First-principles data

## substitutional H on an O site (H_O) in low-density amorphous InGaZnO4 (5.53 g/cm³)
HISS results
remark: a learned potential made the glass; not checked against measurements; some of its traps are shallow in r2SCAN, and may ionise in a larger cell
spread (1σ) of the +1/-1 defect transition level over sites: 0.31 eV
site-to-site standard deviation of the +1/-1 thermodynamic transition level, allowing any energy-lowering hop in each charge state: 0.29 eV